First-principles data

| compound | symmetry | lab value | functional | remark | result |
|---|---|---|---|---|---|
| CsFeI4 | Pnma, #62 | - | r2SCAN+U+rVV10 | - | maximum local moment m_max 3.82 μ_B; saturation magnetic polarisation Js 0.00 T; energy gain of the FM state over the most stable alternative spin configuration -20 meV per magnetic atom |
| Mn2Na4O10RhSc3 | P3m1, #156 | - | r²SCAN | - | maximum local moment m_max 3.80 μ_B; saturation magnetic polarisation Js 0.00 T; energy gain of the FM state over the most stable alternative spin configuration -295 meV per magnetic atom |
| AgNiSr | Cmcm, #63 | - | r²SCAN | the magnetic order is undecided | maximum local moment m_max 0.43 μ_B; saturation magnetic polarisation Js 0.00 T; absolute value of the spin polarization at EF 0.00 %; energy gain of the FM state over the most stable alternative spin configuration -1 meV per magnetic atom |
| Mn2Co4AlSi | R-3m | - | r²SCAN | - | maximum local moment m_max 2.94 μ_B; saturation magnetic polarisation Js 1.18 T; absolute value of the spin polarization at EF 90 %; energy gain of the FM state over the most stable alternative spin configuration 36 meV per magnetic atom |
| Cd3MnFe4Ga4S16 | P-42m | - | HSE | the magnetic order is undecided | maximum local moment m_max 4.29 μ_B; saturation magnetic polarisation Js 0.09 T; energy gain of the FM state over the most stable alternative spin configuration -321 meV per magnetic atom |
| Ba3MoOSe4 | P-1, #2 | - | r²SCAN | - | maximum local moment m_max 1.38 μ_B; saturation magnetic polarisation Js 0.00 T; energy gain of the FM state over the most stable alternative spin configuration -29 meV per magnetic atom |
| CrO6VW | P-42_1m, #113 | - | r2SCAN+U | - | maximum local moment m_max 2.41 μ_B; saturation magnetic polarisation Js 0.12 T; energy gain of the FM state over the most stable alternative spin configuration -8 meV per magnetic atom |
| F3GaV | Imma, #74 | - | r2SCAN+U | - | maximum local moment m_max 2.25 μ_B; saturation magnetic polarisation Js 0.00 T; energy gain of the FM state over the most stable alternative spin configuration -21 meV per magnetic atom |
| O6Pb2RuSc | C2/m, #12 | - | r²SCAN | - | maximum local moment m_max 1.47 μ_B; saturation magnetic polarisation Js 0.00 T; energy gain of the FM state over the most stable alternative spin configuration -76 meV per magnetic atom |
| InSbV6 | Pm-3, #200 | - | r²SCAN | - | maximum local moment m_max 1.50 μ_B; saturation magnetic polarisation Js 0.00 T; absolute value of the spin polarization at EF 0.00 %; energy gain of the FM state over the most stable alternative spin configuration -49 meV per magnetic atom |
| B2Mn4SiW | I4/mcm, #140 | - | r²SCAN | the magnetic order is undecided | maximum local moment m_max 2.70 μ_B; saturation magnetic polarisation Js 0.00 T; absolute value of the spin polarization at EF 0.00 %; energy gain of the FM state over the most stable alternative spin configuration -2 meV per magnetic atom |
| Mo3Fe | Pm-3n | - | r²SCAN | - | maximum local moment m_max 2.89 μ_B; saturation magnetic polarisation Js 0.00 T; absolute value of the spin polarization at EF 0.00 %; energy gain of the FM state over the most stable alternative spin configuration -99 meV per magnetic atom |
| GeSc3 | Cmcm, #63 | - | r²SCAN | - | maximum local moment m_max 0.30 μ_B; saturation magnetic polarisation Js 0.00 T; absolute value of the spin polarization at EF 0.00 %; energy gain of the FM state over the most stable alternative spin configuration -27 meV per magnetic atom |
| As6Co6Mg4Pd | Im-3m, #229 | - | r2SCAN+rVV10 | - | maximum local moment m_max 0.94 μ_B; saturation magnetic polarisation Js 0.04 T; absolute value of the spin polarization at EF 13 %; energy gain of the FM state over the most stable alternative spin configuration -20 meV per magnetic atom |
| CrN2Zn | Pna2_1, #33 | - | r²SCAN | - | maximum local moment m_max 1.70 μ_B; saturation magnetic polarisation Js 0.52 T; absolute value of the spin polarization at EF 100 %; energy gain of the FM state over the most stable alternative spin configuration 52.1 meV per magnetic atom |
| Sr3Ni2O6 | R-3c | - | r²SCAN | the magnetic order is undecided | maximum local moment m_max 1.63 μ_B; saturation magnetic polarisation Js 0.17 T; energy gain of the FM state over the most stable alternative spin configuration -1 meV per magnetic atom |
| BCu2H2LiO10P2 | C2/c, #15 | - | r²SCAN | - | maximum local moment m_max 0.72 μ_B; saturation magnetic polarisation Js 0.13 T; energy gain of the FM state over the most stable alternative spin configuration 1 meV per magnetic atom |
| CoCrIrPdPtZn3 | P4/nmm, #129 | - | r²SCAN | - | maximum local moment m_max 2.86 μ_B; saturation magnetic polarisation Js 0.00 T; absolute value of the spin polarization at EF 0.00 %; energy gain of the FM state over the most stable alternative spin configuration -69 meV per magnetic atom |
| AsFe | I4/mmm, #139 | AsFe (MnP type, Pnma): ordered moment 0.5 μB (for Fe, double-helical magnetic order) | r2SCAN+rVV10 | - | maximum local moment m_max 2.49 μ_B; saturation magnetic polarisation Js 0.00 T; absolute value of the spin polarization at EF 0.00 %; energy gain of the FM state over the most stable alternative spin configuration -12.3 meV per magnetic atom |
| AgRuO(PO4) | C2/c | - | r2SCAN+rVV10 | - | maximum local moment m_max 0.70 μ_B; energy gain of the FM state over the most stable alternative spin configuration -106 meV per magnetic atom |
| C3CoSc2Ti | P4/mmm, #123 | - | GGA-PBEsol | the magnetic order is undecided | maximum local moment m_max 1.15 μ_B; saturation magnetic polarisation Js 0.23 T; absolute value of the spin polarization at EF 9 %; energy gain of the FM state over the most stable alternative spin configuration 4 meV per magnetic atom |
| O4SiV2 | Fd-3m, #227 | - | r2SCAN+U | - | maximum local moment m_max 2.14 μ_B; saturation magnetic polarisation Js 0.00 T; energy gain of the FM state over the most stable alternative spin configuration -349.8 meV per magnetic atom |
| GaMoN5Zr2 | I-4m2, #119 | - | r²SCAN | the magnetic order is undecided | maximum local moment m_max 0.28 μ_B; saturation magnetic polarisation Js 0.06 T; absolute value of the spin polarization at EF 7 %; energy gain of the FM state over the most stable alternative spin configuration 0.0 meV per magnetic atom |
| Fe2MnNTi3 | Fd-3m, #227 | - | r²SCAN | - | maximum local moment m_max 2.16 μ_B; saturation magnetic polarisation Js 0.50 T; absolute value of the spin polarization at EF 38 %; energy gain of the FM state over the most stable alternative spin configuration 70 meV per magnetic atom |
| CuF7OSn | P1, #1 | - | r2SCAN+rVV10 | - | maximum local moment m_max 1.12 μ_B; saturation magnetic polarisation Js 0.00 T; absolute value of the spin polarization at EF 0.00 %; energy gain of the FM state over the most stable alternative spin configuration -36.9 meV per magnetic atom |
| Au2CuSe4Ti | P2_1/m, #11 | - | r2SCAN+rVV10 | the magnetic order is undecided | maximum local moment m_max 0.64 μ_B; saturation magnetic polarisation Js 0.00 T; absolute value of the spin polarization at EF 0.00 %; energy gain of the FM state over the most stable alternative spin configuration -1 meV per magnetic atom |
| BeCo4Fe2Ni | P4/mmm, #123 | - | r²SCAN | - | maximum local moment m_max 2.94 μ_B; saturation magnetic polarisation Js 1.71 T; absolute value of the spin polarization at EF 50 %; energy gain of the FM state over the most stable alternative spin configuration 61 meV per magnetic atom |
| GeO6Ru2 | P2_1/c, #14 | - | r²SCAN | - | maximum local moment m_max 0.90 μ_B; saturation magnetic polarisation Js 0.00 T; energy gain of the FM state over the most stable alternative spin configuration -114 meV per magnetic atom |
| CaCo3Cu5 | Amm2, #38 | - | r²SCAN | the magnetic order is undecided | maximum local moment m_max 1.96 μ_B; saturation magnetic polarisation Js 0.52 T; absolute value of the spin polarization at EF 36 %; energy gain of the FM state over the most stable alternative spin configuration 0.0 meV per magnetic atom |
| AsCCr2V | Cmcm, #63 | - | r²SCAN | - | maximum local moment m_max 2.18 μ_B; saturation magnetic polarisation Js 0.00 T; absolute value of the spin polarization at EF 0.00 %; energy gain of the FM state over the most stable alternative spin configuration -170 meV per magnetic atom |
| YFeIr | Cmcm | - | r²SCAN | - | maximum local moment m_max 2.83 μ_B; saturation magnetic polarisation Js 0.00 T; absolute value of the spin polarization at EF 0.00 %; energy gain of the FM state over the most stable alternative spin configuration -14 meV per magnetic atom |
| MnFe5 | F-43m | - | r²SCAN | - | maximum local moment m_max 3.60 μ_B; saturation magnetic polarisation Js 2.44 T; absolute value of the spin polarization at EF 57 %; energy gain of the FM state over the most stable alternative spin configuration 32 meV per magnetic atom |